First-principles data

## Mg2ZnO3 in I4/mmm, (001) slab, 19.0-Å-thick slab
PBE0@PBE results
VBM depth below vacuum: 6.36 eV

## Li2SnN2 in P-3m1, (10-11) slab, 10.1-Å-thick slab
revTPSS results
VBM depth below vacuum: 3.82 eV

## Ga2PAs in P3m1, (11-20) surface, 5.9 Å film
PBE+D3(BJ) results
VBM depth below vacuum: 5.37 eV

## ordered GeI1.25Br0.75, 2D form
r²SCAN results
remark: doubtful
VBM depth below vacuum: 6.00 eV

## Bi2Te3 in R-3m, sheet, 1 layer
PBE+D3(BJ) results
VBM depth below vacuum: 5.37 eV
expt.: Bi2Te3 (R-3m): ionisation energy = 5.3 eV (photoemission threshold)

## Ga2AlSb3 in Imm2, (100) surface, 8.7 Å film
rVV10 results
VBM depth below vacuum: 4.72 eV

## ordered AlP0.5As0.5 in R3m, (11-20) slab, 5.9-Å-thick slab
WC results
VBM depth below vacuum: 5.55 eV

## CuAlTe2 in I-42d, (110) slab, 8.5-Å-thick slab
PBEsol results
VBM depth below vacuum: 5.05 eV

## RbCl in Pm-3m, (110) slab, 8.2-Å-thick slab
PBEsol results
VBM depth below vacuum: 5.46 eV

## ordered Mg0.5Zn0.5O in P4/mmm, (110) slab, 10.6-Å-thick slab
LDA results
VBM depth below vacuum: 4.62 eV

## GeSb2SeTe3 in R3m, 2D form, layer number N = 1
rVV10 results
remark: doubtful
VBM depth below vacuum: 4.81 eV

## ZrO2 in Pca21, (100) slab, 7.9-Å-thick slab
RPBE results
VBM depth below vacuum: 7.15 eV